Computed values

With PBE, we obtain for a neutral antimony-site vacancy (V_{Sb}) in aluminium antimonide (space group Cmc21, No. 36) (under +1.2% of biaxial strain in the (11-20) plane, 32-atom cell) a net spin magnetisation per cell of 0.992 Bohr magnetons and a largest local magnetic moment (spin contribution) of 0.098 Bohr magnetons.